{"formula": "zinc-blende AlAs", "sg": "F-43m", "case": "O on As's site next to a vacancy of Al, charge 0, C3v symmetry, local vibrational mode: the 2nd highest of 5", "xc": "r2SCAN", "remark": "the ground state's spin is unsure; may lie within the host's longitudinal optical band", "harmonic wavenumber ν̃ [1/cm]": 415, "harmonic vibrational frequency (64-site supercell, single k-point) [1/cm]": 416, "ω_harm (¹⁶O→¹⁸O at defect O) [1/cm]": 412}
{"formula": "α-germanium", "case": "complex of aluminum at a substitutional site and an interstitial oxygen atom (Al_Ge–O_i), at the measured lattice, charge -1, Cs symmetry, local vibrational mode: the 4th highest of 4, an asymmetric Ge-Al-Ge stretch", "xc": "r2SCAN", "harmonic wavenumber ν̃ [1/cm]": 390}